DFT results

- Ba₃ZnHgP₄ [Cm, monoclinic]: N12 calculated band gap Eg 0.00 eV
- LiScI4 [C2/m], sheet, 1 layer: LDA electron affinity (EA) 4.85 eV